We ran GGA-PBEsol on HgAlGaS4 (I-4) and found that its hole effective mass m_h* harmonically averaged over directions is 0.418 m_e, its G_VRH is 22.98 GPa, its Hill Young's modulus E_H is 58.20 GPa, its c11 is 60.82 GPa, its c12 is 28.16 GPa and its c13 is 34.17 GPa.